Simulation summary

[r2SCAN+rVV10] unsupported 8-cation-layer (101) slab cleaved from ferroelectric o-Hf0.5Zr0.5O2 (Pca21), polar axis c, Hf and Zr in alternate planes, with 3 HF taken up on each face per 37 Å² cell (remark: not checked against measurements; it may have no barrier to the lower form; only metastable): mean bond length of F bound to 1 cation (at the polarization's positive face) = 1.98 Å, mean Bader charge of F bound to 1 cation (at the polarization's positive face) = -0.75 e, mean bond length of F bound to 2 cations (at the polarization's positive face) = 2.15 Å, mean Bader charge of F bound to 2 cations (at the polarization's positive face) = -0.78 e, mean bond length of O bound to 3 cations (at the polarization's positive face) = 2.09 Å, mean Bader charge of O bound to 3 cations (at the polarization's positive face) = -1.31 e